Computed values

crystal	case	method	remark	result
fluorinated monoclinic HfO2(-111) surface with 18.3 F atoms per nm²	one impact of a neutral 25 eV Cl atom, normal incidence, aim point 0.1 Å from the highest-lying Hf, line–atom distances 0.54 Å (F, 1.8 Å above top) and 0.10 Å (Hf, at top), 0 K slab, depth = distance below the highest host atom, negative when above	r2SCAN molecular dynamics	one trajectory, not a mean	distance of the incident particle from the nearest target atom 35 fs into the simulation 2.09 Å; distance of the incident particle from the nearest target atom 48.3 fs into the simulation 2.15 Å; distance of the incident particle from the nearest target atom 79.5 fs into the simulation 2.59 Å; distance of the incident particle from the nearest target atom 123.1 fs into the simulation 2.33 Å; distance of the incident particle from the nearest target atom 149 fs into the simulation 2.34 Å; distance of the incident particle from the nearest target atom 221 fs into the simulation 2.34 Å
clean 2×1-reconstructed Si(001) surface	band of the Sn-H stretch of SnH bonded to three Si (one mode per cell) at the reacting site after the step GeH4(g) → GeH3* + H* (at the two atoms of one dimer (bare Si and bare Sn)), simulation cell of 2.4 nm²	rev-vdW-DF2	the product may have lower forms	harmonic frequency ω 1784 cm⁻¹